{"formula": "diamond cubic Si", "sg": "Fd-3m", "case": "Ta on Si's site, neutral, 1 unpaired electron", "xc": "DFT (r2SCAN)", "remark": "rough, as its electronic state depends on the k-points; sensitive to a small gap between the defect's levels", "stretching force constant between Ta and Si (the 4 nearest Si) [eV/Å²]": 9.9}